rev-vdW-DF2 run on bare Ir(111), ordered monolayer of the phosphonic acid C2H7O3P (R-PO(OH)2 → RPO3H* + ½ H2, R = ethyl), 4.49 molecules per nm², 2 per cell (remark: not checked against measurements) finished: work function of the unfunctionalized surface = 5.79 eV
optB88-vdW on rev-vdW-DF2 geometries run on bare Ni(111) surface, ordered monolayer of the thiol C6H6S (R-SH → RS* + ½ H2, R = phenyl), 1-molecule cell, 3.21 molecules/nm² (remark: not checked against measurements; noisy by about 0.05 eV) finished: work function of the unfunctionalized surface = 5.38 eV
optB88-vdW on rev-vdW-DF2 geometries run on bare Au(111), ordered monolayer of the alcohol C4H10O (R-OH → RO* + ½ H2, R = butyl), 5.49 molecules per nm², 2 per cell (remark: not checked against measurements; noisy by about 0.05 eV; without the herringbone reconstruction) finished: work function of the unfunctionalized surface = 5.49 eV
optB88-vdW on rev-vdW-DF2 geometries run on bare Pt(111) surface, ordered monolayer of the phosphonic acid C7H9O3P (R-PO(OH)2 → RPO3H* + ½ H2, R = benzyl), 1-molecule cell, 3.75 molecules/nm² (remark: not checked against measurements; noisy by about 0.05 eV) finished: work function of the unfunctionalized surface = 6.00 eV
rev-vdW-DF2 run on bare θ-TaN(0001), ending in Ta, ordered monolayer of the amine C4H11N (R-NH2 → RNH2*, R = butyl), 4.48 molecules per nm², 1 per cell (remark: not checked against measurements) finished: work function of the unfunctionalized surface = 5.30 eV
optB88-vdW on rev-vdW-DF2 geometries run on bare Re(0001) surface, ordered monolayer of the carboxylic acid C19H38O2 (R-COOH → RCOO* + ½ H2, R = octadecyl), 1-molecule cell, 5.08 molecules/nm² (remark: not checked against measurements; noisy by about 0.05 eV) finished: work function of the unfunctionalized surface = 5.25 eV
optB88-vdW on rev-vdW-DF2 geometries run on bare Al(111) surface, ordered monolayer of the amine C12H27N (R-NH2 → RNH2*, R = dodecyl), 1-molecule cell, 3.63 molecules/nm² (remark: not checked against measurements; noisy by about 0.05 eV) finished: work function of the unfunctionalized surface = 4.23 eV
r²SCAN+rVV10 on rev-vdW-DF2 geometries run on clean (110) facet of RuO2, ordered monolayer of C6H6O (R-OH → RO* + H*, R = phenyl, H* on a surface anion), 1-molecule cell, 2.55 molecules/nm² (remark: not checked against measurements; r2SCAN+rVV10's magnetism here may be an artefact) finished: work function of the unfunctionalized surface = 5.61 eV
BEEF-vdW on rev-vdW-DF2 geometries run on bare Cu(110) surface, ordered monolayer of the amine C18H39N (R-NH2 → RNH2*, R = octadecyl), 1-molecule cell, 5.58 molecules/nm² (remark: not checked against measurements) finished: work function of the unfunctionalized surface = 4.65 eV
optB88-vdW on rev-vdW-DF2 geometries run on clean (110) facet of RuAl, ordered monolayer of the thiol C18H38S (R-SH → RS* + ½ H2, R = octadecyl), 1-molecule cell, 3.99 molecules/nm² (remark: not checked against measurements; r2SCAN+rVV10's magnetism here may be an artefact; noisy by about 0.05 eV) finished: work function of the unfunctionalized surface = 4.92 eV
r²SCAN+rVV10 on rev-vdW-DF2 geometries run on bare Nb(110), ordered monolayer of the carboxylic acid C5H10O2 (R-COOH → RCOO* + ½ H2, R = butyl), 4.34 molecules per nm², 1 per cell (remark: not checked against measurements) finished: work function of the unfunctionalized surface = 4.68 eV
optB88-vdW on rev-vdW-DF2 geometries run on clean (100) facet of TiC, ordered monolayer of the phosphonic acid C6H7O3P (R-PO(OH)2 → RPO3H* + ½ H2, R = phenyl), 2-molecule cell, 4.29 molecules/nm² (remark: not checked against measurements; noisy by about 0.05 eV) finished: work function of the unfunctionalized surface = 4.70 eV
BEEF-vdW on rev-vdW-DF2 geometries run on bare CoSi2(111), ending in a Si-Co-Si trilayer, ordered monolayer of the amine C18H39N (R-NH2 → RNH2*, R = octadecyl), 2-molecule cell, 5.47 molecules/nm² (remark: not checked against measurements) finished: work function of the unfunctionalized surface = 5.36 eV
BEEF-vdW on rev-vdW-DF2 geometries run on bare Ag(111), ordered monolayer of the thiol C11H24OS (R-SH → RS* + ½ H2, R = 11-hydroxyundecyl), 3.97 molecules per nm², 2 per cell (remark: not checked against measurements) finished: work function of the unfunctionalized surface = 4.67 eV
optB88-vdW on rev-vdW-DF2 geometries run on clean (110) facet of NiAl, ordered monolayer of the sulfonic acid C8H18O3S (R-SO3H → RSO3* + ½ H2, R = octyl), 1-molecule cell, 4.33 molecules/nm² (remark: not checked against measurements; noisy by about 0.05 eV) finished: work function of the unfunctionalized surface = 4.91 eV
optB88-vdW on rev-vdW-DF2 geometries run on bare β-Mo2N(001), ordered monolayer of the phosphonic acid C8H19O3P (R-PO(OH)2 → RPO3H* + ½ H2, R = octyl), 3.69 molecules per nm², 2 per cell (remark: not checked against measurements; r2SCAN+rVV10's magnetism here may be an artefact; noisy by about 0.05 eV) finished: work function of the unfunctionalized surface = 4.15 eV
r²SCAN+rVV10 on rev-vdW-DF2 geometries run on bare Mo(110) surface, ordered monolayer of the carboxylic acid C12H25NO2 (R-COOH → RCOO* + ½ H2, R = 11-aminoundecyl), 1-molecule cell, 3.58 molecules/nm² (remark: not checked against measurements) finished: work function of the unfunctionalized surface = 4.76 eV
rev-vdW-DF2 run on bare tetragonal W2N(001), of the β-Mo2N type, ordered monolayer of the thiol C8H18S (R-SH → RS* + ½ H2, R = octyl), 1-molecule cell, 5.46 molecules/nm² (remark: not checked against measurements) finished: work function of the unfunctionalized surface = 4.23 eV
optB88-vdW on rev-vdW-DF2 geometries run on bare Rh(111) surface, ordered monolayer of the phosphonic acid C12H24F3O3P (R-PO(OH)2 → RPO3H* + ½ H2, R = 12,12,12-trifluorododecyl), 1-molecule cell, 4.02 molecules/nm² (remark: not checked against measurements; noisy by about 0.05 eV) finished: work function of the unfunctionalized surface = 5.47 eV
BEEF-vdW on rev-vdW-DF2 geometries run on bare Ti(0001) surface, ordered monolayer of the amine C18H39N (R-NH2 → RNH2*, R = octadecyl), 2-molecule cell, 3.85 molecules/nm² (remark: not checked against measurements; r2SCAN+rVV10's magnetism here may be an artefact) finished: work function of the unfunctionalized surface = 4.53 eV
optB88-vdW on rev-vdW-DF2 geometries run on bare WC(0001), ending in W, ordered monolayer of the phosphonic acid C10H6F17O3P (R-PO(OH)2 → RPO3H* + ½ H2, R = 1H,1H,2H,2H-perfluorodecyl), 1-molecule cell, 3.42 molecules/nm² (remark: not checked against measurements; noisy by about 0.05 eV) finished: work function of the unfunctionalized surface = 5.07 eV
BEEF-vdW on rev-vdW-DF2 geometries run on bare Ta(110) surface, ordered monolayer of the carboxylic acid C12H25NO2 (R-COOH → RCOO* + ½ H2, R = 11-aminoundecyl), 1-molecule cell, 4.35 molecules/nm² (remark: not checked against measurements) finished: work function of the unfunctionalized surface = 5.01 eV